According to LDA against the same structure, UNi2P2 (space group I4/mmm) (compare: structure) has a total energy in the local density approximation minus that of the lower structure in the attempt's report of 26 meV per atom. At the LDA against the same structure relaxed again level, bixbyite-type Al$_2$O$_3$ (compare: structure) shows a total energy in the local density approximation minus that of the lower structure in the attempt's report of 40 meV per atom. According to LDA against the same structure relaxed again, MgTa2O6 (space group P321) (compare: structure) has a total energy in the local density approximation minus that of the lower structure in the attempt's report of 34 meV per atom.